Simulation summary

Ni2Ge (dinickel germanide) [P-62m], As-on-Ge substitution (As(Ge)) (site 1 of 2), 1 of 9 replaced
functional: optB86b-vdW
electronic density of states near the Fermi level (within about 0.4 eV): 0.378 states/eV per atom

Mg4PdAg2Sn [R-3m]
functional: SG4
electronic density of states near the Fermi level (within about 0.4 eV): 0.294 states/eV per atom